First-principles data

crystal & symmetry & theory & volume [Å3/atom] \\
\hline
MgGe3Se4 & R3m, #160 & r²SCAN+rVV10 & 22.0 \\
Ti4Cu3Li2Na3O12 & Cmcm, #63 & r²SCAN+U & 10.8 \\